Computed values

Calculations on interstitial H near the Al$_{2}$O$_{3}$/In$_{0.5}$Ga$_{0.5}$As(110) interface (0.3 Å into the amorphous Al2O3 from interface 2, the lower (110) face of In0.5Ga0.5As against Al2O3, bonded to 1 As at charge +1, bonded to 1 As at charge -1) with HSE (remark: one site in one model; shallow levels aren't counted) yield a stable charge across the gap of In0.5Ga0.5As of 1 e.